First-principles data

Task: estimate the PBEsol ΔSCF on r²SCAN+rVV10 geometries result for a surface Ti atom (bonded to 5 O, and to C of the adsorbate; 0.9 Å below the adsorbate-free surface's top heavy atom) beside the adsorbed product of the step InMe3 → InMe2* + Me* on bare TiO₂ rutile (110) surface (coverage 0.87 per nm²) (remark: its lab check passed, but had no case like this; the product may have lower forms; less sure, as electrons probably drifted into a level that the hole pulls down; less sure for a transition metal in a compound).
Answer: core-level Ti 2p3/2 binding-energy shift (relative to the substrate's own line) -0.26 eV

Q: What does PBEsol ΔSCF on r²SCAN+rVV10 geometries give for a surface Ti atom (bonded to 5 N, and to S of the adsorbate; level with the adsorbate-free surface's top heavy atom; one of 2 alike) beside the adsorbed product of the step H2S → SH* + H* (H2S dissociates at a bond to H) on pristine TiN (100) facet (coverage 0.86 per nm²) (remark: its lab check passed, but had no case like this; the product may have lower forms)?
A: The core-level Ti 2p3/2 binding-energy shift (relative to the substrate's own line) is 0.24 eV.